Calculated properties

With r2SCAN+rVV10, we obtain for a CuInP2S6-type monolayer of AgBiP2Se6 (relaxed from a polar start, dipole pointing up) (remark: this method missed its lab check) a height of the mobile cation above the layer's middle of 0.240 Å.